Calculated properties

Compound & Symmetry & Case & Theory & Result \\
\hline
Au$_2$AgGa & P4/mmm & lattice fixed to that of Pd$_2$AgGa & r²SCAN+rVV10 & density of states within about 0.2 eV of the Fermi level 0.246 states/eV per atom; mean Fermi velocity 11.18 10⁵ m/s; Drude plasma energy (mean over directions) 8.887 eV; Drude plasma energy (in the basal plane) 9.039 eV; Drude plasma energy (along c) 8.574 eV; resistivity times mean free path, ρλ (mean over directions) 8.641 10⁻¹⁶ Ω m² \\
MgHfZnGa & Pmmm & under biaxial strain of +1.5% in the (010) plane & DFT (r2SCAN) & density of states within about 0.2 eV of the Fermi level 0.314 states/eV per atom; mean Fermi velocity 6.575 10⁵ m/s; energy relative to the unstrained cell 4.308 meV/atom; mean in-plane stress, positive in tension 2.588 GPa \\
Nb$_3$Fe & Fm-3m & lattice fixed to that of Nb$_3$Ru & DFT-PBEsol & density of states within about 0.2 eV of the Fermi level 0.728 states/eV per atom; mean Fermi velocity 3.978 10⁵ m/s; largest spin moment on one atom 0.000 μB \\
Cu$_3$PSe$_4$ & P-43m & under biaxial strain of +1% in the (001) plane, other dimensions fixed & DFT-PBEsol & density of states within about 0.2 eV of the Fermi level 0.353 states/eV per atom; energy relative to the unstrained cell 2.000 meV/atom; mean in-plane stress, positive in tension 1.506 GPa \\
Mg$_2$Ni$_3$In & R-3m & - & DFT-PBEsol & density of states within about 0.2 eV of the Fermi level 0.650 states/eV per atom; shear modulus (Hill average) 51.69 GPa; Young's modulus (Hill average) 134.5 GPa; elastic constant C11 178.5 GPa; elastic constant C12 70.61 GPa; elastic constant C13 79.53 GPa \\
W$_2$B & I4/mcm & under biaxial strain of +1.5% in the (110) plane, other dimensions fixed & OFR2 & density of states within about 0.2 eV of the Fermi level 0.570 states/eV per atom; energy relative to the unstrained cell 12.65 meV/atom; mean in-plane stress, positive in tension 11.18 GPa \\
HfNbV$_2$C$_4$ & Cmmm & - & HSE03 & density of states within about 0.2 eV of the Fermi level 0.428 states/eV per atom \\
Cu$_3$AsS$_4$ & P-43m & uniaxial [110] strain of +1% & DFT (r2SCAN) & density of states within about 0.2 eV of the Fermi level 0.282 states/eV per atom; energy relative to the unstrained cell 0.516 meV/atom; uniaxial stress, positive in tension 0.859 GPa \\
NiAs-type TiS & - & - & DFT-PBEsol & density of states within about 0.2 eV of the Fermi level 0.560 states/eV per atom; mean Fermi velocity 2.758 10⁵ m/s \\
HfRhPdSn & F-43m & - & DFT-PBEsol & density of states within about 0.2 eV of the Fermi level 0.577 states/eV per atom; mean Fermi velocity 3.991 10⁵ m/s; Drude plasma energy (mean over directions) 3.803 eV; resistivity times mean free path, ρλ (mean over directions) 14.35 10⁻¹⁶ Ω m² \\
ScZrRuPt & F-43m & - & LDA (VWN) & density of states within about 0.2 eV of the Fermi level 0.748 states/eV per atom; mean Fermi velocity 4.486 10⁵ m/s \\
YTiIr$_2$Al & I-4m2 & - & AM05 & density of states within about 0.2 eV of the Fermi level 0.748 states/eV per atom \\